First-principles data

Compound, Symmetry, System, Theory, Remark, Result
amorphous In-Ga-Zn oxide (In:Ga:Zn = 2:2:1), -, metal with a share of the trapped electrons at interstitial H (charge -1; with two electrons trapped on metals), r2SCAN ΔSCF, not checked against measurements; a learned potential made the glass; some sites may ionize in a larger cell; some sites aren't minima in HSE06; some sites include a lasting rearrangement of the glass; most sites are probably less stable than at charge +1, "In 3d binding energy shift scatter (1σ, 40 sites where the selected atom is In) 0.23 eV"
monatomic hydrogen adsorbed on the (110) facet of IrAl terminated by both Al and Ir after uptake of 4.9 iodine adatoms per square nanometer, -, supercell area of 1.02 nm², rev-vdW-DF2, -, Bader net charge Q_ads -0.13 e; adsorption-induced work function change 0.16 eV; highest harmonic vibrational frequency of the adsorbate 2014 cm⁻¹
gas-phase dissociative ionization e⁻ + LaCl2(NEtMe) → LaCl(NEtMe)⁺ + Cl + 2 e⁻, -, -, CCSD(T)//ωB97X-D3(BJ), not checked against measurements, minimum energy thermochemically required for the reaction at 0 K 10.44 eV
hydroxylated rutile SnO₂(110) with 4.7 on-top OH and 4.7 bridging OH per square nanometre, -, "reaction O-H* + Sn(hmds)2 → O-Sn(hmds)* + SiMe3(NHSiMe3) (first ligand exchange; hmds = bis(trimethylsilyl)amido), 1.29 nm² supercell", RPBE//r2SCAN+rVV10, r2SCAN+rVV10 missed its lab check on barriers; crowded by its periodic images; other bonds change too; sensitive to the slab's thickness, activation barrier from the adsorbed state 0.50 eV; relative energy of the transition state (zero = separated reactants) 2.01 eV; reverse barrier from the adsorbed products 1.04 eV
"Si(100)-(2×1), with one H on each dimer atom", -, "etch step (*Si)2(*SiH)Si• + NF3(g) → (*Si)2(*SiH)SiF + NF2(g) (the dangling bond taking F from NF3), 1.18 nm² cell", r2SCAN+rVV10, -, "out-of-plane dipole change per cell at the transition state (relative to the surface before reaction, positive outwards) 0.00 e Å; Hirshfeld (stockholder) charge of the reacting silicon atom in the activated complex 0.04 e; Hirshfeld (stockholder) charge of the reacting nitrogen atom in the activated complex 0.21 e; Hirshfeld (stockholder) charge of the reacting fluorine atom in the activated complex -0.13 e; change in outward dipole moment per cell after the reaction step and removal of any gaseous product, relative to the surface before the step -0.12 e Å"
4H-SiC, P63mc, "As on Si's site next to Be on Si's site, 4H polytype, charge 0, spin 1/2, on the hexagonal site of Si and the quasi-cubic site of Si, about C1 symmetry, nucleus: As with 4 C at 1.89 to 1.94 Å, part of the defect, 4.51 Å from the atom with the most spin", DD-PBE0 on HSE06 geometries, -, quadrupole coupling constant e²qQ/h of ⁷⁵As -43.0 MHz; spin-up minus spin-down electron count in the atom's Voronoi cell 0.003 electrons
HfO2, Pca21, "Si on Hf's site next to a vacancy of O, charge -1, spin 1/2, on the O site with 3 Hf at a mean 2.10 Å, about C1 symmetry, nucleus: O with 1 Si at 1.75 Å and 2 Hf at 2.08 to 2.24 Å, 1.75 Å from the atom with the most spin", r2SCAN on HSE06 geometries, the electron may be partly the host's own, spin-up minus spin-down electron count in the atom's Voronoi cell 0.037 electrons
CHC(CF₃)(O)O(a) → CHC(CF₃)O(a) + O(a) on the Ir(100) facet, -, -, optB88-vdW//rev-vdW-DF2, not checked against measurements, ΔrE for separately adsorbed species -0.62 eV
atomic H on the Ni-terminated δ-Ni2Si(100) surface, -, "axes b < a < c, the most weakly bound atom of an adsorbed layer of 9.6 H atoms/nm² (5 per cell), with the others left on the surface, most stable site", rev-vdW-DF2, "metastable, as a structure with two adatoms bonded lies lower", Δz of H from the topmost clean-surface atoms (positive outward) 0.70 Å; d_min(H–Ni) 1.59 Å; d_min(H–Si) 1.70 Å; distance between H and its nearest H neighbour in the adsorbed layer 2.19 Å; H Bader charge -0.41 e
gas-phase dissociative ionization e⁻ + MnEt(CO)5 → Mn(CO)5 + C2H5⁺ + 2 e⁻, -, -, r2SCAN-D4//ωB97X-D3(BJ), not checked against measurements, minimum energy thermochemically required for the reaction at 0 K 9.86 eV
"shorted capacitor with a tetragonal PbTiO₃ (001) ferroelectric layer (P4mm) on SrRuO₃(001) and under SrMoO₃(001), each electrode SrO-terminated at the film", -, "17 cation planes thick, ending in TiO2, cubic perovskite SrRuO3 and cubic perovskite SrMoO3 strained to fit the film, abrupt single-domain model, polarized away from the top interface, reached by spontaneous reversal from the opposite polarity", PBEsol with a finer k-mesh on r2SCAN+rVV10 geometries, "the same calculation in HSE06 missed its lab check; carriers spilled into the film in r2SCAN+rVV10, so barriers and fields reflect a pinned band edge, not the interface", electron SBH at the interface on the tail side of the polarization vector 0.60 eV; Φn (P pointing toward the interface) -0.21 eV; Schottky barrier for holes ΦBp (P away from the contact) 1.03 eV; hole barrier height for polarization directed toward the interface 1.84 eV
"2D Si₂SSe (SnS prototype), top Si+S, bottom Si+Se", -, "diagonal polar distortion, relaxed lattice parameters", DFT (PBEsol), "not checked against measurements; the gap closes away from the polar form, so it's sensitive to the k-mesh; the gap closes, so it's sensitive to the k-mesh", energy relative to the polar phase 36.83 meV per 4-atom cell
H atom on the mixed Ni/Si-terminated NiSi(111) surface bearing 1.7 CH₂CHCH₂/nm², -, supercell area of 1.16 nm², optB88-vdW//rev-vdW-DF2, the same calculation in rev-vdW-DF2 missed its lab check on clean surfaces, formation energy referenced to gas-phase H₂ -0.61 eV; shift in adsorption energy vs. the clean surface (positive if weaker) 0.01 eV
one Sn atom replacing an N atom in the topmost plane of the TiN(100) surface, -, Sn shifts off the site during geometry optimization, r2SCAN+rVV10 on rescaled rev-vdW-DF2 geometries, the same calculation in rev-vdW-DF2 missed its lab check on pure metals, "substitution energy (Sn taken from solid α-Sn, N returned to gaseous NH3 minus 3/2 H2) 1.79 eV; energy of segregation from the corresponding site 4.3 Å deep to this site (negative if favorable) -9.63 eV"
β-Si₃N₄(0001) slab with 6.0 NH₂ and 6.0 NH surface sites per nm², -, "reaction Si-N-H* + AlMe3 → Si-N-AlMe2* + CH4 (next cycle's ligand exchange; following N-H* + SiCl4 → N-SiCl3* + HCl and then N-SiCl3* + NH3 → N-SiCl2(NH2)* + HCl and then N-SiCl2(NH2)* + NH3 → N-SiCl(NH2)2* + HCl and then N-SiCl(NH2)2* + NH3 → N-Si(NH2)3* + HCl; the grafted Si is bonded to one NH of the surface), cell area 1.50 nm²", r2SCAN+rVV10, this method missed its lab check on barriers, Ea (from the adsorbed state) 1.19 eV; transition state energy ETS referenced to the non-interacting reactants -0.41 eV; reverse barrier from the adsorbed products 1.75 eV
amorphous GeSe, -, "reaction Ge-Se + NH3 → Ge-NH2 + H-Se of one molecule with one Ge-Se bond, at one 2.4 Å bond picked as typical, with the attacked Ge bonded to 2 Se and 2 Ge, and the leaving Se to 2 Ge at an angle of 94° to the bond", transition-state theory on r2SCAN+rVV10, not checked against measurements; a learned potential made the glass; other bonds change too; a higher saddle may lie on the way; no tunnelling or back reaction, "log10 of the frequency factor in s⁻¹ at 900 °C, zero-point term included 13.6"
H–I bond cleavage in HI* on Si-terminated NbSi₂(10-12) precovered to 7.8 F per nm², -, supercell area of 1.53 nm², harmonic transition-state theory on RPBE//rev-vdW-DF2, "the surface itself rearranges; the layer rearranges into a lower form than its reference; the layer has a lower arrangement that the search missed; the barrier may be too high, as the path starts above the reactants' lowest state; counts from the reactant's rearranged layer; the top may be too high, as its layer is in a higher form than the reactant's; the reactant is unbound in this method, so this means little", lg(k_fwd/s⁻¹) at 200 °C 4.9; lg(k_fwd/s⁻¹) at 300 °C 6.3; lg(k_fwd/s⁻¹) at 400 °C 7.3
NbAl₃ (niobium trialuminide), I4/mmm, "D022, uniaxial [100] tension under a fixed hydrostatic pressure of 8 GPa, all other stress components relaxed, stress and strain taken as increments from the hydrostatic state", r2SCAN meta-GGA, -, transverse strain ε_[010] under an applied tensile strain of 1% -0.4 %; transverse strain ε_[010] under an applied tensile strain of 2.5% -0.9 %; transverse strain ε_[010] under an applied tensile strain of 5% -1.8 %; transverse strain ε_[010] under an applied tensile strain of 7.5% -2.6 %; transverse strain ε_[010] under an applied tensile strain of 10% -3.4 %; transverse strain ε_[010] under an applied tensile strain of 12.5% -4.4 %
"Ti/Al(111) (single adatom, 3% biaxial tensile strain)", -, -, transition-state theory on RPBE with r2SCAN+rVV10's prefactor, not checked against measurements, Γ_hop per path in the easiest direction at 25 °C 7.2e+08 s⁻¹; Γ_hop per path in the easiest direction at 100 °C 4e+09 s⁻¹; Γ_hop per path in the easiest direction at 250 °C 2.8e+10 s⁻¹; Γ_hop per path in the easiest direction at 400 °C 8.1e+10 s⁻¹
α-cristobalite SiO₂(101) slab with single (Q3) silanols at a coverage of 4.9 nm⁻², -, "C atom (in C4H10InO3; bonded to 2 H, O and C) of the adsorbed product of the step O-InEt2* + O3 → O-InEt(OOOEt)* (earlier: InEt3 binds at O-H and loses Et as C2H6), adsorbed at a surface density of 0.61 × 10¹⁴ per cm²", HSE06 ΔSCF on r2SCAN+rVV10 geometries, "its lab check passed, but had no case like this; the product may have lower forms", binding energy Eb of the carbon 1s level with respect to the vacuum level of the surface without adsorbates (calibrated to one measured line) 291.98 eV
bare Ni(111) surface, -, "reaction AlMe3 → AlMe2* + Me* (dissociative adsorption), 0.83 nm² supercell", r2SCAN+rVV10, this method missed its lab check on barriers; a lower path may exist, activation barrier from the adsorbed state 0.00 eV; relative energy of the transition state (zero = separated reactants) -1.72 eV; reverse reaction barrier 0.35 eV
the reaction CH3OH* + F* → CH3O* + HF* on Ru(0001) precovered with 11.8 F per nm², -, 1.02 nm² cell, harmonic transition-state theory on optB88-vdW//rev-vdW-DF2, "the same calculation in rev-vdW-DF2 missed its lab check on clean surfaces' barriers; an adsorbed state may be short-lived; only an estimate, as no saddle converged", "log10 kb (s⁻¹ per site, unit coverages) at 300 °C 3.3"
"Ga,Sc-codoped m-Hf₀.₅Zr₀.₅O₂ (P21/c), 3.12% Ga and 3.12% Sc per cation site, compensating V_O on 1.56% of O sites", -, "fully relaxed, single Hf₁₅Zr₁₅GaScO₆₃ SQS", DFT-LDA, not checked against measurements, tr(ε∞)/3 5.09
SiH₂I₂* dissociation to SiH₂I* + I* on the (110) face of Si-terminated Mo₃Si carrying 3.7 N(CH₃)₂ per nm², -, supercell area of 1.35 nm², harmonic transition-state theory on optB88-vdW//rev-vdW-DF2, "the same calculation in rev-vdW-DF2 missed its lab check on clean surfaces' barriers; the layer rearranges into a higher form than its reference, and a lower one may exist; the search may have missed a lower arrangement of the layer; any barrier to entering the layer is left out", "log10 of the reactive sticking probability at 300 °C, assuming no blocking by the layer 0.0"